At the PET-OMat-S (machine-learned potential) level, MoWP2O8F2 in P-1 shows a bulk modulus B_0 of 54 GPa.
At the MACE-MPA-0 (machine-learned potential) level, Mg2In6Ga in Immm shows a bulk modulus B_0 of 40 GPa.
At the MACE-MPA-0 (machine-learned potential) level, Sn5Ge4Si7 in Pm shows a bulk modulus B_0 of 59 GPa.
At the rigid-ion Morse (force field) level, SrZnO2 (strontium zinc oxide) in Cmcm (remark: doubtful: the cell is unstable against strain in DFT) shows a bulk modulus B_0 of 97 GPa.
At the rVV10 level, B7N4P3 in Cm shows a bulk modulus B_0 of 88 GPa.
At the DFT (r2SCAN) level, CaNb2Ru3 in P4/mmm shows a bulk modulus B_0 of 140 GPa.
According to hybrid DFT (HSE06), Ga4P2SbAs in Pm has a bulk modulus B_0 of 75 GPa.
At the MACE-MPA-0 (machine-learned potential) level, ZrSi2C3 in Cm shows a bulk modulus B_0 of 182 GPa.
At the DFT-PBEsol level, CdSc2In in C2/m shows a bulk modulus B_0 of 76 GPa.
According to DFT (r2SCAN), Sc5GeS5 in C2/m has a bulk modulus B_0 of 83 GPa.
At the PET-OMat-S (machine-learned potential) level, TaNb3Pt12 in Fmm2 shows a bulk modulus B_0 of 249 GPa.
According to MACE-MPA-0 (machine-learned potential), CoIrPd6Zn8 in I4/mmm (remark: doubtful: it relaxed to a cell whose proportions differ from the given one's by over 8%) has a bulk modulus B_0 of 132 GPa.
At the rVV10 level, TiSn3S3Se5 in Pm shows a bulk modulus B_0 of 35 GPa.
At the SevenNet-l3i5 (machine-learned potential) level, SrMn2C2 in I4/mmm shows a bulk modulus B_0 of 107 GPa.
According to PET-OMAD-S+D3(BJ) (machine-learned potential), CoAsO4 in C2/m has a bulk modulus B_0 of 76 GPa.
According to DFT-PBEsol, Mg4ZnCdO6 in C2 has a bulk modulus B_0 of 159 GPa.